Calculated properties

Compound, Space group, Case, Theory, Result
PdInSn, P3m1, -, r²SCAN, density of states within about 0.2 eV of the Fermi energy 0.349 states/eV per atom; mean Fermi speed 8.834 10⁵ m/s
MgCd₂Zn₃O₆, P31m, -, PBE, density ρ 5.468 g cm⁻³; avg. NN distance rNN 2.019 angstrom; lattice parameter a 5.889 angstrom; lattice parameter c 5.474 angstrom; mean separation ⟨d⟩ between cadmium and its 4 closest neighbors 2.197 angstrom; mean separation ⟨d⟩ between magnesium and its 4 closest neighbors 1.966 angstrom
chalcopyrite magnesium silicon diphosphide, -, "(110) slab, 16.2 Å thick layer", MACE-MPA-0 (machine-learned potential), E_surf 0.87 J m-2
ZrSnS₄, P3̄m1, "vanadium incorporated on the zirconium sublattice, 1/4 substitution", LDA, net magnetic moment of the simulation cell (spin only) 1 μ_B; maximum site-projected spin moment 1.001 μ_B
GeSi₄C, P3m1, -, PBEsol, formation energy from the elements 0.36 eV/atom
FeMoSi2, P21, -, r²SCAN, density of states within about 0.2 eV of the Fermi energy 0.550 states/eV per atom; spin polarisation in the vicinity of the Fermi level -35.14 %; maximum site-projected spin moment 1.828 μ_B
TaMn2Al, Fm-3m, "(110) surface, 4.2 Å film", PBEsol, E_surf 2.61 J m-2
WMoSi₄, Cmmm, "(100) slab, 6.8 Å thick layer", PBE, theoretical bandgap 0.00 eV